First-principles data

## AgSbS2 (Pmmm), +1.6% biaxial strain in the (001) plane
PBEsol results
electronic density of states near the Fermi level (within about 0.2 eV): 0.539 states/eV per atom
Fermi velocity averaged over the Fermi surface: 5.245 10⁵ m/s
strain energy: 2.136 meV atom⁻¹
mean in-plane stress (negative in compression): 0.909 GPa